Simulation summary

| Formula | System | Functional | Remark | Result |
|---|---|---|---|---|
| SiO2 on Si(110) | Si atom (bonded to 1 H at 1.48 Å and 3 Si at 2.31 to 2.35 Å; 0.9 Å into the Si from the interface) in a stack | PBEsol ΔSCF on HSE06 geometries | atoms' shifts narrowly missed their lab check; one small model of the interface; the frozen core made Si's shifts 12% too large in test molecules | core-level Si 2p binding-energy shift (relative to the mean line inside the Si) -0.26 eV; initial-state part of the Si 2p shift (relative to the mean line inside the Si) -0.58 eV; final-state (screening) part of the Si 2p shift (relative to the mean line inside the Si) 0.32 eV |
| SiO2/4H-SiC (polar faces, model 3) | Si atom (bonded to 1 F at 1.60 Å and 3 C at 1.87 to 1.89 Å; bonded to the added F; 0.7 Å into the 4H-SiC from the interface at the Si face (0001) of 4H-SiC) at a Si dangling bond (backed by three C) with added F (charge 0; 0.1 Å into the amorphous SiO2 from the interface at the Si face (0001) of 4H-SiC) in a stack | PBEsol ΔSCF on HSE06 geometries | atoms' shifts narrowly missed their lab check; one small model of the interface; the frozen core made Si's shifts 12% too large in test molecules | core-level Si 2p binding-energy shift (relative to the same atom without the defect) 0.80 eV; initial-state part of the Si 2p shift (relative to the same atom without the defect) 0.66 eV; final-state (screening) part of the Si 2p shift (relative to the same atom without the defect) 0.14 eV |